[PET-MAD-S 1.6 (machine-learned potential)] cubic ordered Mg₀.₂₅Cd₀.₇₅Se [P-43m]: ΔH_mix relative to MgSe (F-43m) and CdSe (F-43m) = 2.108 meV atom⁻¹
[PET-MAD-S 1.6 (machine-learned potential)] tetragonal ordered Mg₀.₅Cd₀.₅Se [P-4m2]: ΔH_mix relative to MgSe (F-43m) and CdSe (F-43m) = 1.741 meV atom⁻¹